First-principles data

At the PET-OMat-S+D3(BJ) (machine-learned potential) level, triclinic Sn2S3Se (P1, No. 1) shows an energy relative to the P-1 order of 2.565 meV/atom.